YFe6Ge6 [Cmcm] by DFT (r2SCAN) => elastic constant (C44) 83.0 GPa, elastic constant (C55) 66.0 GPa, elastic constant (C66) 65.0 GPa
La2Rh6As3 [P-62m] by DFT (r2SCAN) => mean Bader charge (La) 1.58 e, mean Bader charge (Rh) -0.33 e, mean Bader charge (As) -0.39 e
Sr2ZnSbO6 [R-3, no. 148] by DFT (r2SCAN) => energy of formation -2.17 eV per atom
NiSnTe4 [P2/m, no. 10] by r2SCAN+rVV10 => interband ε2 (3 eV) 9.1, interband ε2 (5 eV) 7.7
Sr2As6O11 [P1, no. 1] by r2SCAN shifted to the HSE06 gap => onset of direct absorption at 1 per μm 4.53 eV, calculated onset above band gap 0.27 eV, onset of direct absorption at 10 per μm 4.57 eV, direct absorption at 589 nm 0.00 per μm, efficiency of an ideal solar cell 0.5 μm thick by direct absorption 0.0 %
BaB2S4 [R-3, no. 148] by r2SCAN+rVV10 => electron density of states mass 4.8 m_e, effective density of conduction states at 300 K 2.6e+20 per cm³, distance to the next conduction band 0.00 eV, hole mass 2.0 m_e, hole density of states mass 6.1 m_e, effective density of valence states at 300 K 3.8e+20 per cm³
Mn2CoSi [Pmmm, no. 47] by DFT (r2SCAN) => log moment slope with log volume 1.51, hydrostatic bulk modulus 129 GPa
La5Ir3Ga2 [I2_13, no. 199] by DFT (r2SCAN) => mean Bader charge (La) 1.25 e, mean Bader charge (Ir) -1.90 e, mean Bader charge (Ga) -0.29 e
LaCoGe3 [Cmmm, no. 65] by DFT (r2SCAN) => plasma frequency 3.25 eV, rms Fermi velocity 4.01 ×10⁵ m/s, resistivity times mean free path 20.7 ×10⁻¹⁶ Ω m², lowest plasma frequency 2.01 eV, highest plasma frequency 3.85 eV, resistivity times mean free path along best axis 15.1 ×10⁻¹⁶ Ω m²
Co3Ni [Cmmm, no. 65] by DFT (r2SCAN) => field gradient Vzz (Ni) -1.00 ×10²¹ V/m², field gradient's asymmetry (Ni) 0.28, quadrupole coupling size (Ni) 3.93 MHz, highest NQR line (Ni) 1.99 MHz
K2AgInF6 [R-3, no. 148] by DFT (r2SCAN) => calculated least direct gap 2.53 eV
Pr2Ir3Ge5 [Ibam, no. 72] by DFT (r2SCAN) => electrons per atom (filled shells, Ge 4p) 2.7, band centre from the Fermi level (filled shells, Ge 4p) -3.81 eV